{"compound": "orthorhombic perovskite KCaCl3", "method": "r²SCAN", "magnetization M [μ_B/atom]": 0.00}
{"compound": "WHI2", "space_group": "Cmcm", "method": "r²SCAN+U+rVV10", "magnetization M [μ_B/atom]": 0.00}
{"compound": "tetragonal KLiF2", "space_group": "No. 92", "method": "r²SCAN", "magnetization M [μ_B/atom]": 0.00}
{"compound": "orthorhombic Mg5Co2O8", "space_group": "No. 71", "method": "r²SCAN+U", "magnetization M [μ_B/atom]": 0.00}
{"compound": "rhombohedral CdTiI6", "space_group": "No. 146", "method": "r²SCAN+D4", "magnetization M [μ_B/atom]": 0.00}
{"compound": "AgMnF6", "space_group": "P2/c", "method": "r²SCAN+U", "remark": "the magnetic order is undecided", "magnetization M [μ_B/atom]": 0.38}
{"compound": "La3Cu3As4", "space_group": "C2/m", "method": "r²SCAN+rVV10", "magnetization M [μ_B/atom]": 0.00}
{"compound": "PdTe2", "space_group": "P-3m1", "method": "vdW-DF-cx", "magnetization M [μ_B/atom]": 0.00}
{"compound": "cubic CdPd(CN)6", "space_group": "No. 225", "method": "r²SCAN", "magnetization M [μ_B/atom]": 0.00}
{"compound": "Lu3MoO6(BO3)", "space_group": "P63", "method": "r²SCAN", "magnetization M [μ_B/atom]": 0.00}
{"compound": "SiBPO6", "space_group": "C2", "method": "r²SCAN", "magnetization M [μ_B/atom]": 0.00}
{"compound": "monoclinic Mg(BF4)Br", "space_group": "No. 15", "method": "r²SCAN", "magnetization M [μ_B/atom]": 0.00}
{"compound": "hexagonal PrAl3C3", "space_group": "No. 194", "method": "r²SCAN+rVV10", "remark": "4f moments left out", "magnetization M [μ_B/atom]": 0.00}
{"compound": "Ta3Mn3SiB2", "space_group": "P-62m", "method": "r²SCAN", "magnetization M [μ_B/atom]": 0.00}
{"compound": "Hg2Sb2O7 pyrochlore", "method": "r²SCAN", "magnetization M [μ_B/atom]": 0.00}
{"compound": "K3Se2", "space_group": "P-6", "method": "HSE", "magnetization M [μ_B/atom]": 0.00}
{"compound": "cubic YPt2Al", "space_group": "No. 225", "method": "r²SCAN", "magnetization M [μ_B/atom]": 0.00}
{"compound": "rhombohedral Na10Pt3Au7", "space_group": "No. 166", "method": "r²SCAN", "magnetization M [μ_B/atom]": 0.00}
{"compound": "orthorhombic Cr3ReO7F", "space_group": "No. 38", "method": "r²SCAN", "magnetization M [μ_B/atom]": 0.00}
{"compound": "trigonal K2LiAs3Te3O18", "space_group": "No. 150", "method": "r²SCAN+rVV10", "magnetization M [μ_B/atom]": 0.00}
{"compound": "rhombohedral La2Ni17", "space_group": "No. 166", "method": "r²SCAN", "magnetization M [μ_B/atom]": 0.46}
{"compound": "monoclinic CoMnF4", "space_group": "No. 6", "method": "r²SCAN+U", "magnetization M [μ_B/atom]": 0.11}
{"compound": "tetragonal LaPd3O", "space_group": "No. 129", "method": "r²SCAN", "remark": "the magnetic order is undecided", "magnetization M [μ_B/atom]": 0.07}
{"compound": "orthorhombic Lu5Os3Ir8B2", "space_group": "No. 38", "method": "r²SCAN", "magnetization M [μ_B/atom]": 0.00}